Simulation summary

Compound & Symmetry & Functional & Remark & μ$_{orb}$ of the most magnetic element [Bohr magnetons] \\
\hline
MnB$_2$ & P6/mmm & DFT-r2SCAN & not the ground state; doubtful & -0.008 \\